DFT results

crystal & space group & system & method & remark & mean biaxial stress (tension positive) [GPa] \\
\hline
Ge5SiN8 & I-4, no. 82 & +2% equibiaxial strain in (001), other strain components zero & r2SCAN meta-GGA & - & 9.117 \\
CaTa2O6 & P4_2/mnm, no. 136 & biaxial ε_∥ = +2.4%, (100) plane & DFT (PBE) & - & 6.526 \\
Sc4InN5 & I4/m, no. 87 & biaxial ε_∥ = -2.4%, (100) plane & DFT (PBE) & - & -10.60 \\
HfSi3O8 & P2, no. 3 & biaxial ε_∥ = +1.5%, (001) plane & DFT (PBE) & - & 7.086 \\
W3MoO12 & Pmm2, no. 25 & biaxial ε_∥ = -1.5%, (001) plane & DFT (PBEsol) & - & -6.596 \\
Bi3SbTe6 & Pm, no. 6 & +4.5% equibiaxial strain in (001), other strain components zero & PBE+D3(BJ) & - & 3.403 \\
MgCu2TiO4 & C2/m, no. 12 & +3% equibiaxial strain in (100), other strain components zero & DFT (PBE) & - & 6.417 \\
Sr2HfTiO6 & P4/mmm, no. 123 & biaxial ε_∥ = -1.6%, (001) plane & DFT (PBEsol) & - & -7.147 \\
InGa3AlSb5 & Imm2, no. 44 & biaxial ε_∥ = +2.4%, (001) plane & DFT (PBE) & - & 1.519 \\
Co2SiO4 & Fd-3m, no. 227 & +3% equibiaxial strain in (001), other strain components zero & DFT (PBE) & doubtful & 11.29 \\
Al3NSb2 & P3m1, no. 156 & biaxial ε_∥ = -3.6%, (0001) plane & DFT (PBE) & - & -2.485 \\
HfTi3O8 & C2/m & +3% biaxial strain in the (100) plane, other dimensions held & DFT (PBEsol) & - & 14.71 \\